First-principles data

1. lithium oxide(311) surface (Fm-3m), 18.0 Å thick film: PBEsol electron affinity χ 1.4 eV
2. MgCd3STe3(11-20) surface (P3m1), 8.9 Å thick film: HSE06 electron affinity χ 3.4 eV
3. GaAlB2P4(010) surface (Cm), 3.5 Å thick film: optB88-vdW electron affinity χ 4.3 eV
4. Cs2PbBr4(100) surface (C2/m), 18.7 Å thick film: r2SCAN+D3(BJ) electron affinity χ 2.3 eV
5. CsHgBrI2(010) surface (P2_1/m), 16.8 Å thick film: LDA electron affinity χ 4.1 eV
6. Fr4RbBr5(100) surface (Immm), 7.7 Å thick film: HSE06 electron affinity χ 1.6 eV
7. ordered Rb0.5Li0.5Br(100) surface (Immm), 4.3 Å thick film: r2SCAN+D3(BJ) electron affinity χ 1.3 eV
8. Cs2CaCdI6, (10-10) slab, thickness ≈ 7 Å, Br substituted for the outermost I: HISS electron affinity χ 2.1 eV
9. monocalcium aluminate(010) surface (P2_1/m), 7.5 Å thick film: PBEsol electron affinity χ 1.5 eV
10. ordered In0.5Al0.5Cl3 (C2), 2D sheet, N = 3 layers: OFR2 electron affinity χ 3.8 eV
11. ordered Ga0.6Al0.4Sb(100) surface (C2), 4.8 Å thick film: HSE06 electron affinity χ 4.5 eV
12. CsYbI3(001) surface (Pnma), 12.5 Å thick film: PBEsol electron affinity χ 2.7 eV
13. KBiSSe(11-20) surface (R3m), 4.2 Å thick film: LDA electron affinity χ 2.6 eV
14. InBiTe2(11-20) surface (R-3m), 9.0 Å thick film: LDA electron affinity χ 4.2 eV
15. ScGaO3(10-10) surface (P6_3/mmc), 11.4 Å thick film: PBEsol electron affinity χ 3.5 eV
16. CsHS2O7(010) surface (P-1), 7.6 Å thick film: LDA electron affinity χ 2.6 eV